Computed values

We ran DFT (PBEsol) on yttrium scandium indium nitride (YScIn2N4) [R-3m] and found that its static dielectric constant ε_0 is 43.6. When Ba3In2As4 [C2/c] is calculated with DFT (r2SCAN) (remark: doubtful), the static dielectric constant ε_0 is 19.5. We ran DFT (r2SCAN) on silver aluminum gallium oxide (Ag3AlGa2O6) [C2/m] and found that its static dielectric constant ε_0 is 10.4. We ran DFT (r2SCAN) on sodium magnesium zirconium selenide (Na2MgZrSe4) [P2/m] ((010) biaxial strain, ε = +1%) (remark: doubtful) and found that its static dielectric constant ε_0 is 29.3.